DFT results

Formula	Case	Functional	Remark	Shortest bond length between an Cl atom of the adsorbate and an Y atom of the surface [angstrom]	Shortest bond length between an Mo atom of the adsorbate and an O atom of the surface [angstrom]	Maximum adsorption-induced Mo–Cl bond length change [angstrom]
MoCl<sub>5</sub> on bare C-type (bixbyite) Y<sub>2</sub>O<sub>3</sub>(111)	coverage 0.52 per nm², intact	r²SCAN+rVV10	at best metastable, as a reacted form is lower in r2SCAN+rVV10	2.86	1.80	0.348